Calculated properties

Q: What does r2SCAN+rVV10 give for the band of the Ge-Si stretch of SiH3 bonded to Ge (mixed with the motion of the slab's own bonds; one mode per cell) at the reacting site after the step SiH4(g) → SiH3* + H* (at neighbouring atoms of two dimers in one row (bare Ge and bare Ge)) on bare Si(001)-2×1 (cell area 2.4 nm²) (remark: the product may have lower forms)?
A: The ω_harm is 352 cm-1 and the harmonic band position after H → D exchange is 341 cm-1.

Task: estimate the rev-vdW-DF2 result for the band of the O-H stretch of hydrogen-bonded OH bonded to Hf and Si (one mode per cell) at the reacting site after the step O-H* + HfBr4 → O-HfBr3* + HBr on OH-terminated α-cristobalite SiO2(101) with 4.9 single Si-OH groups per nm² (cell area 1.6 nm²) (remark: such values missed their lab check in r2SCAN+rVV10; the product may have lower forms).
Answer: ω_harm 3368 cm-1